{"formula": "C2H12F6N6Ti", "sg": "C2/m", "case": "+2.4% biaxial strain in the (001) plane", "xc": "DFT (LDA)", "theoretical min. direct gap [eV]": 3.016}